MS-B86bl run on Fe2CoPt3Ni2 (Pmmm) finished: density of states N(E) averaged over approximately EF ± 0.4 eV = 0.528 states/eV per atom, spin polarization near EF = -35.12 %, largest on-site spin moment = 3.237 Bohr magnetons
PBEsol run on SnSi3C (C2/m) finished: density of states N(E) averaged over approximately EF ± 0.4 eV = 0.309 states/eV per atom
PBEsol run on TaNb3N4 (Pmm2), vanadium atom occupying a niobium lattice site (site 2 of 3), x_V = 16.7% finished: density of states N(E) averaged over approximately EF ± 0.4 eV = 0.238 states/eV per atom
PBEsol run on Ge7Si4C (Cm) finished: density of states N(E) averaged over approximately EF ± 0.4 eV = 0.097 states/eV per atom
r2SCAN run on BaMoO3 (P6_3/mmc), bismuth atom occupying a molybdenum lattice site, sublattice concentration 1/8 finished: density of states N(E) averaged over approximately EF ± 0.4 eV = 0.372 states/eV per atom
r2SCAN run on Ca3Mg4La (P4/mmm), neutral lanthanum on the magnesium site (next to 4 Ca and 4 La), periodic cell with 32 atoms finished: density of states N(E) averaged over approximately EF ± 0.4 eV = 0.879 states/eV per atom
r2SCAN run on TaMoN (P4/nmm), Fe substituting for Mo, 1 in 8 finished: density of states N(E) averaged over approximately EF ± 0.4 eV = 0.312 states/eV per atom, spin polarization near EF = 11.96 %, net spin magnetic moment per cell = 2.287 Bohr magnetons, largest on-site spin moment = 2.480 Bohr magnetons
PBEsol run on V9Te8 (P1) finished: density of states N(E) averaged over approximately EF ± 0.4 eV = 0.729 states/eV per atom